Simulation summary

HCOOH* → COOH* + H* on ethylbenzene-precovered Mo(321) (1.2 molecules/nm²), 1.67 nm² cell, PhEt: ethylbenzene
functional: r2SCAN+rVV10//rev-vdW-DF2
remark: the same calculation in rev-vdW-DF2 missed its lab check on clean surfaces' barriers
intrinsic activation energy of the surface step, from the adsorbed reactant: 0.39 eV
reverse E_a relative to isolated adsorbed products: 1.08 eV

4H-SiC in P63mc, Ti on Si's site next to interstitial H, on the quasi-cubic site of Si, net spin 0 μB at charge +1 and 1 μB at charge 0
functional: DFT-r2SCAN
remark: one charge is never the lowest (negative U); this method missed its lab check
charge-state transition level (0/+1) referenced to the VBM: 1.84 eV
donor ionization energy (0/+1): 0.76 eV

pristine Co(0001), surface Co atom (bonded to 9 Co, and to Si of the adsorbate; level with the adsorbate-free surface's top heavy atom; one of 2 alike) beside the adsorbed product of the step SiH2Cl* → SiH2* + Cl* (earlier: SiH2Cl2 dissociates at its bond to Cl), coverage = 1.19/nm2
functional: PBEsol ΔSCF on r2SCAN+rVV10 geometries
remark: its lab check passed, but had no case like this; the product may have lower forms; about the mean of a spin-split line
XPS chemical shift of Co 2p3/2 from the substrate component: -0.11 eV

zinc-blende gallium(III) antimonide in F-43m, S replacing Sb, N_defect = 1e20 cm^-3, charge state +1, free-carrier scattering omitted
functional: PBEsol (partly with r2SCAN force constants) + T-matrix and Boltzmann transport
remark: the same calculation in r2SCAN missed its lab check on dopants that give free carriers; the defect's scattering is probably a little low; the host's gap nearly or wholly closes in this functional
mean defect scattering rate of 0.5 THz phonons: 0.044 ns⁻¹
mean defect scattering rate of 1 THz phonons: 0.88 ns⁻¹
mean defect scattering rate of 1.5 THz phonons: 19 ns⁻¹
mean defect scattering rate of 2 THz phonons: 46 ns⁻¹
mean defect scattering rate of 3 THz phonons: 17 ns⁻¹

the aqueous oxidation of the Si-Ge bond of SiH2(GeH3)-GeH3 (a cluster model of SiGe) by HO2⁻, no further explicit waters, etchant at 1 mol/L, multistep oxidation
functional: DLPNO-CCSD(T)/CBS//B3LYP-D4 plus ωB97M-V/SMD solvation
remark: this method missed its lab check; with so few waters the separated reactants lie too high, so the etchant seems too reactive
ΔG_RC relative to isolated reactants (T = 25 °C): 24.2 kJ/mol
ΔG of the adduct intermediate with respect to the separate reactants at 25 °C: -15.8 kJ/mol
Gibbs free energy of TS2 (Ge–O bond formation, Si–Ge and O–O bond cleavage) relative to the separated reactants at 25 °C: 5.7 kJ/mol
Gibbs free energy of the product complex relative to the separated reactants at 25 °C: -434.6 kJ/mol

zircon-type hafnium orthosilicate, pair made of B replacing Si and B replacing Si, charge -1, spin 1/2, about C1 symmetry, nucleus: O with 1 B at 1.45 Å and 2 Hf at 2.13 to 2.23 Å, 2.51 Å from the atom with the most spin
functional: DFT-HSE06
remark: this charge is never the stable one
net p-electron spin within the atom's projector augmented-wave sphere: 0.032 electrons

dissociation of adsorbed CH3CH2CH2C into adsorbed CH3CH2CHC and H on Ni/Si-terminated NiSi(010) (b < a < c setting)
functional: rev-vdW-DF2
TS C···H distance (bond cleavage): 1.53 angstrom
absolute value of the transition-state imaginary frequency, frozen slab: 859 cm-1
q_ads(TS), net Bader charge: -1.44 e
ZPVE correction to the forward barrier height: -0.15 eV

As2Se3 in the amorphous state, reaction Se-Se + H2 → Se-H + H-Se of one molecule with one Se-Se bond, one bond, 2.37 Å, low-TS site, attacked Se: 1 Se, 1 As, leaving Se: 1 Se, 1 As, at 86° to the bond
functional: r2SCAN+rVV10
remark: a learned potential made the glass
calculated Γ-point band gap of the cell before the molecule is introduced: 1.24 eV
calculated zone-centre energy gap of the cell before the neighbouring molecule reacts: 1.25 eV
calculated electronic gap of the cell at k = 0 in the transition state (TS): 1.25 eV
calculated supercell band gap at Γ in the product state: 1.25 eV